Calculated properties

Within hybrid DFT (HSE06), a substitutional Ba impurity at the Si site in zircon (ZrSiO4) is found to have a shortest Ba–O separation, defect charge +3 of 2.36 Å, a barium displacement from the lattice site in the +3 charge state of 0.94 Å, a shortest Ba–O separation, defect charge +1 of 2.32 Å, a barium displacement from the lattice site in the +1 charge state of 0.83 Å, a shortest Ba–O separation, defect charge 0 of 2.27 Å and a barium displacement from the lattice site in the 0 charge state of 0.86 Å.